Calculated properties

Compound; Symmetry; System; Method; Remark; Result
monoclinic HfO2; P21/c; N on O's site, on the O site with 3 Hf neighbours at a mean 2.08 Å, net spin 0 μB at charge +5 and 1 μB at charge +4; DFT (r2SCAN); "it has rearranged away from the named sites; a lower electronic state was found; an unsure charge correction; one charge would lose its carrier to a band; the host also self-traps holes; such energies were too low in their lab check"; vertical photoionisation energy for hole release from charge state +5 1.12 eV
N_O in amorphous In-Ga oxide (In:Ga = 1:2); -; O site, first-shell Ga at 1.88, 1.94, 2.03 and 2.07 Å in the undefected cell; HISS; "a learned potential made the glass; not checked against measurements, and a related check on crystals missed; one site in one model"; "E_c − ε(+/−) 1.45 eV; ε(+/−) − E_v 2.56 eV"
surface decomposition of Al(CH3)2ClF* to Al(CH3)2Cl* + F* on the Al termination of RuAl(100); -; -; r2SCAN+rVV10//rev-vdW-DF2; the same calculation in rev-vdW-DF2 missed its lab check; energy barrier for the surface reaction from the adsorbed initial state 0.55 eV
TiN(111) slab with NH groups filling all the positions that would continue the N sublattice; -; (dimethylamino)trimethylsilane adsorbed, 10 Pa gas pressure, 0.93 nm² cell; transition-state theory on r2SCAN+rVV10; not checked against measurements; log₁₀ of the equilibrium fractional surface coverage of the undissociated molecule at 250 °C, reactions excluded -7.9
gas-phase reaction W(CO)5(thf) → W(CO)5 + THF; -; thf: tetrahydrofuran; a collision-limit estimate on r2SCAN-D4//PBE0-D3(BJ); not checked against measurements; "upper limit of log10 k∞ (k∞ in s⁻¹) at 200 °C 5.2; upper limit of log10 k∞ (k∞ in s⁻¹) at 300 °C 7.5; upper limit of log10 k∞ (k∞ in s⁻¹) at 400 °C 9.2"
gas-phase dissociation SnMe3(vinyl) → SnMe3 + C2H3; -; -; CCSD(T)//ωB97X-D3(BJ); not checked against measurements; bond dissociation energy (BDE) at 0 K 3.37 eV
Si3N4 film on the Si(001) substrate; -; "N atom (bonded to 2 Si at 1.63 to 1.65 Å with an angle of 127°; 0.0 Å from the defect's centre; 0.3 Å into the amorphous Si3N4 from the interface) at an N dangling bond (backed by two Si) (charge -1; 0.3 Å into the amorphous Si3N4 from the interface) in a stack"; PBEsol ΔSCF on HSE06 geometries; "atoms' shifts narrowly missed their lab check; one small model of the interface"; "N 1s BE shift vs. the same atom without the defect -2.67 eV; N 1s initial-state shift referenced to the same atom without the defect -2.07 eV; final-state relaxation contribution to the N 1s BE shift vs. the same atom with no defect -0.60 eV"
bare Pt(111) as against amorphous SiO2 with 4.1 × 10¹⁴ OH/cm²; -; "initial uptake of MoCl5 after the inhibitor 3-hexyne (100 Pa; a layer with a one-molecule gap in each cell wherever it stays), 10 Pa precursor partial pressure"; transition-state theory on rev-vdW-DF2//r2SCAN+rVV10 (no better than guessing on published processes); "this method missed its lab check on sticking probabilities; first steps on ideal surfaces, not a film's selectivity; one patch of a glass that a learned potential made; the limits are for a further step that takes 1 s or no time; the slab has a lower form; this approach missed its lab check on selectivity; uptake on Pt(111) is rough; uptake on SiO2 may be too low"; "lower limit of log10 of the uptake-rate ratio Pt(111)/SiO2 at 250 °C -5.4; lower limit of log10 of the uptake-rate ratio Pt(111)/SiO2 at 400 °C -7.1; lower limit of log10 of the uptake-rate ratio Pt(111)/SiO2 at 550 °C -8.2; upper limit of the log10 uptake-rate ratio Pt(111)/SiO2 at 250 °C 2.0; upper limit of the log10 uptake-rate ratio Pt(111)/SiO2 at 400 °C 2.4; upper limit of the log10 uptake-rate ratio Pt(111)/SiO2 at 550 °C 2.1"
F2 on clean anatase TiO2(101); -; molecular adsorbate, areal density 0.86 nm⁻²; HSE06-D3//r2SCAN+rVV10; "not checked against measurements; at best metastable, as a reacted form is lower in r2SCAN+rVV10"; adsorption energy, negative when adsorption is favourable -0.04 eV
PdSi; Pnma; jump of one host Si atom into a neighboring Si vacancy, 3.45 Å jump with fractional vector 0, -1, 0; RPBE; "not checked against measurements; the jump passes through an intermediate minimum"; forward hop barrier 0.82 eV
gas-phase reaction TaCl5 + SiH4 → TaHCl4 + SiH3Cl; -; -; transition-state theory on PBE0-D3(BJ); not checked against measurements; "log10 of the reaction frequency per molecule (s⁻¹) in 100 Pa of co-reactant at 200 °C -4.5; log10 of the reaction frequency per molecule (s⁻¹) in 100 Pa of co-reactant at 300 °C -3.1; log10 of the reaction frequency per molecule (s⁻¹) in 100 Pa of co-reactant at 400 °C -2.2"
breakup of the free negative ion ReCl5⁻ into ReCl4 and Cl⁻ fragments; -; -; ωB97M-V//ωB97X-D3(BJ); not checked against measurements; E_diss at 0 K 3.02 eV
amorphous InGaZnO4 cooled from the melt at 3 K/ps; -; O atom (bonded to 2 In, 1 Ga and 1 Zn at 2.02 to 2.20 Å), pristine, quenched model 3; LAK on r2SCAN geometries; "such values missed their lab check; a learned potential made the glass"; C_Q(¹⁷O) 2.77 MHz
reaction N2F2(g) + e⁻ → NF⁺(g) + NF⁻(g) + e⁻; -; parent molecule: difluorodiazene; PBE0-D3(BJ)//ωB97X-D3(BJ); not checked against measurements; thermochemical onset at 0 K 16.03 eV
alpha-quartz silica; -; complex of substitutional S on the O site and interstitial H, q = +1; DFT (r2SCAN); "such values missed their lab check; the frozen core may make Si's shifts 10 to 20% too large"; "initial-state chemical shift of the silicon 2p binding energy for one atom 2.3 Å from the centre of the defect, referenced to the perfect lattice 1.37 eV; initial-state chemical shift of the silicon 2p binding energy for one atom 2.4 Å from the centre of the defect, referenced to the perfect lattice 1.47 eV; initial-state chemical shift of the silicon 2p binding energy for one atom 3.2 Å from the centre of the defect, referenced to the perfect lattice 0.89 eV; initial-state chemical shift of the silicon 2p binding energy for one atom 3.7 Å from the centre of the defect, referenced to the perfect lattice 0.89 eV"
gas-phase dissociation StBu → tBu + S; -; parent molecule: tert-butanethiyl radical; CCSD(T)//ωB97X-D3(BJ); not checked against measurements; bond dissociation energy (BDE) at 0 K 2.94 eV